First-principles data

[GGA-PBEsol] Ge(100)-(2×1), with one H on each dimer atom, band of the rock of CH3 bonded to N (mixed with the rock of CH3 bonded to C; the lower in wavenumber of 2 such; 2 modes per cell) at the reacting site after the step Ge-H* + Hf(NEtMe)4 → Ge-NEtMe* + HfH(NEtMe)3, 1.3 nm² cell (remark: not checked against measurements; the product may have lower forms): absolute IR intensity A per cell (E-field perpendicular to the surface) = 0.6 km/mol
[r2SCAN+rVV10] α-quartz SiO2(10-10) slab with vicinal silanols at 7.6 per nm², band of the Si-O stretch of OH bonded to Si (the lower in wavenumber of 2 such; 5 modes per cell), 1.3 nm² cell (remark: not checked against measurements): absolute IR intensity A per cell (E-field perpendicular to the surface) = 26 km/mol
[rev-vdW-DF2] Si(100)-(2×1):H with one H bonded to each Si of every dimer, band of the C-C stretch of CH bonded to two C (mixed with the bend of CH bonded to two C; the 3rd highest in wavenumber of 3 such; one mode per cell) at the reacting site after the step Si-H* + CoCp2 → Si-C5H5* + CoH(C5H5), 1.2 nm² cell (remark: not checked against measurements; the product may have lower forms): absolute IR intensity A per cell (E-field perpendicular to the surface) = 0.1 km/mol
[GGA-PBEsol] a-InGaZnO4 with 6.9 surface OH sites per nm², band of the bend of OH bonded to Hf and In (the higher in wavenumber of 2 such; one mode per cell) at the reacting site before the step O-HfCl3* + H2O → O-HfCl2(OH)* + HCl (earlier: HfCl4 binds at O-H and loses Cl as HCl), 1.2 nm² cell (remark: not checked against measurements; one small patch, and a learned potential made the glass; other bonds also changed, which the equation doesn't show; rough, from few k-points): sum of the two in-plane components of the infrared intensity per cell = 100 km/mol
[r2SCAN+rVV10] hydroxyl-terminated monoclinic HfO2(-111) with 2.3 terminal and 2.3 bridged OH per nm², band of the C-C stretch of CH3 bonded to C (2 modes per cell) at the reacting site after the step O-H* + GaEt3 → O-GaEt2* + C2H6, 1.3 nm² cell (remark: not checked against measurements; the product may have lower forms): absolute IR intensity A per cell (E-field perpendicular to the surface) = 0.2 km/mol
[rev-vdW-DF2] pristine Ru(0001) slab, band of the rock of CH3 bonded to Ru and Si (mixed with the rock of CH3 bonded to Si; the highest in wavenumber of 3 such; one mode per cell) at the reacting site before the step SiMe3* → SiMe2* + Me* (earlier: SiMe3(NMe2) dissociates at its bond to NMe2), 1.0 nm² cell (remark: not checked against measurements): absolute IR intensity A per cell (E-field perpendicular to the surface) = 29 km/mol
[rev-vdW-DF2] bare Mo(110), band of the symmetric Mo-C stretch of CH3 bonded to three Mo (one mode per cell) at the reacting site after the step AlMe3 → AlMe2* + Me*, 1.1 nm² cell (remark: not checked against measurements; the product may have lower forms): absolute IR intensity A per cell (E-field perpendicular to the surface) = 0.1 km/mol
[GGA-PBEsol] β-Si3N4(0001) covered with NH2 (6.0 nm⁻²) and NH (6.0 nm⁻²), band of the symmetric Si-Cl stretch of Cl bonded to Si (mixed with the skeletal bend at SiH bonded to two Cl and N; one mode per cell) at the reacting site after the step N-H* + SiHCl3 → N-SiHCl2* + HCl, 1.5 nm² cell (remark: not checked against measurements; the product may have lower forms; less sure, as it couples to atoms that were held; rough, from few k-points): sum of the two in-plane components of the infrared intensity per cell = 27 km/mol